Calculated properties

Task: estimate the HSE06 result for lithium azide (R-3m).
Answer: theoretical widest DOS gap near the Fermi level E_F 4.910 eV and theoretical HOMO-LUMO energy gap ΔE_HL 4.910 eV

Task: estimate the r2SCAN result for a (110)-oriented surface of NiSnSb (Pmn2_1) (8.7 Å film).
Answer: mean density of states in a window of roughly ±0.2 eV centred on E_F 0.427 states/eV per atom